Simulation summary

LDA predicts that tetragonal MnTiBa2O6 [P4/mmm, tetragonal] (remark: not the ground state) has a magnetic moment of 0.30 μB/atom.
PBE gives monoclinic CoLi2GeO4 [P2/m, monoclinic] (+2% uniaxial strain along [010]) a volume of 9.3 Å³/atom.